Na3 O4 V1 in No. 121, at 4 GPa; PBE; calculated band gap: 3.87 eV
Na5AuO2S in P4/mmm, -1.6% biaxial strain in the (001) plane; PBE0@PBE; calculated band gap: 4.14 eV
FePtNi6 in Pmm2, -1% biaxial strain in the (001) plane; TPSS; calculated band gap: 0.00 eV
Hf1 O6 Sr2 Zr1 in No. 123; revPBE; calculated band gap: 3.58 eV
Bi2SbS3 in P-3m1, at 0.5 GPa; LAK; calculated band gap: 0.00 eV
Al1 O8 Si2 Ta1 in No. 119, on the lattice of ScSi2TaO8; PBE; calculated band gap: 3.53 eV
Al2 Ga6 Se7 Te1 in No. 156, +0.5% biaxial strain in the (10-10) plane; HSE06@PBE; calculated band gap: 1.16 eV
Ge1 Pb4 Se1 Te4 in No. 160; rSCAN; calculated band gap: 0.65 eV
MnFe3PdNi3 in P4mm, +1% uniaxial strain along [110]; optB88-vdW; calculated band gap: 0.00 eV
Mo2 S1 Se3 in No. 156, +2% biaxial strain in the (0001) plane; HSE06@PBE; calculated band gap: 0.95 eV
Cs1 Cu1 Na2 Te2 in No. 99; HSEsol; calculated band gap: 1.34 eV
Ba2 Cl1 P1 in No. 166, -1.6% uniaxial strain along [11-20]; HSE06@PBE; calculated band gap: 1.74 eV